Calculations on an In dangling bond (backed by two As and one O) near the interface of HfO2 on In-terminated InAs(001) (0.3 Å into the InAs from interface 1, the upper cation-terminated (001) face of InAs against HfO2, total charge 0, reaction: among the atoms of In• + HF, a step that breaks As-In and F-H and forms As-H) with r2SCAN + harmonic transition-state theory (remark: one path at one site in one model; a more direct path may be much lower; only H's modes are counted; no tunnelling; not checked against measurements) yield a forward-rate isotope ratio, H over D, at T = 125 °C of 3.7, a forward-rate isotope ratio, H over D, at T = 400 °C of 2.3, a k_H/k_D for the reverse reaction at 125 °C of 2.2 and a k_H/k_D for the reverse reaction at 400 °C of 1.7. Calculations on a Si dangling bond back-bonded to three O atoms near the interface of SiO2 on Si0.5Ge0.5(001) strained to Si (3.6 Å into the amorphous SiO2 from interface 2, total charge 0, reaction: Si-H + H′2 → Si-H′ + HH′) with r2SCAN + harmonic transition-state theory (remark: one path at one site in one model; an end point may not be fully relaxed; only H's modes are counted; no tunnelling; the same calculation in HSE06 missed its lab check) yield a forward-rate isotope ratio, H over D, at T = 125 °C of 2.1 and a forward-rate isotope ratio, H over D, at T = 400 °C of 2.0. With r2SCAN + harmonic transition-state theory, we obtain for vacant N site near the boundary between Al2SiO5 and GaN(0001) (4.1 Å into the GaN from interface 1, the Ga face, (0001), of GaN against Al2SiO5, total charge +2, reaction: H in the N vacancy → the vacancy + H on a nearby anion) (remark: one path at one site in one model; only H's modes are counted; no tunnelling; not checked against measurements) a forward-rate isotope ratio, H over D, at T = 125 °C of 1.2, a forward-rate isotope ratio, H over D, at T = 400 °C of 1.3, a k_H/k_D for the reverse reaction at 125 °C of 4.0 and a k_H/k_D for the reverse reaction at 400 °C of 2.4. With r2SCAN + harmonic transition-state theory, we obtain for an As dangling bond (backed by one Al, one Ga and one In) near the interface of Al2O3 on As-terminated In0.5Ga0.5As(001) (1.1 Å into the In0.5Ga0.5As from interface 1, the upper As-terminated (001) face of In0.5Ga0.5As against Al2O3, total charge 0, reaction: As-H + H2O → As-OH + H2) (remark: one path at one site in one model; an end point may not be fully relaxed; may include a change elsewhere in the stack; more than one step, with one saddle converged; only H's modes are counted, with one too many at the saddle; no tunnelling; not checked against measurements) a forward-rate isotope ratio, H over D, at T = 125 °C of 1.1 and a forward-rate isotope ratio, H over D, at T = 400 °C of 1.0. Calculations on a single O vacancy in the near-interface region of an amorphous Al2O3/(-201)-oriented β-Ga2O3 structure (0.8 Å into the β-Ga2O3 from interface 2, total charge +1, reaction: H in the O vacancy → the vacancy + H on a nearby anion) with r2SCAN + harmonic transition-state theory (remark: one path at one site in one model; only H's modes are counted; no tunnelling; not checked against measurements) yield a forward-rate isotope ratio, H over D, at T = 125 °C of 1.6, a forward-rate isotope ratio, H over D, at T = 400 °C of 1.5, a k_H/k_D for the reverse reaction at 125 °C of 4.1 and a k_H/k_D for the reverse reaction at 400 °C of 2.5.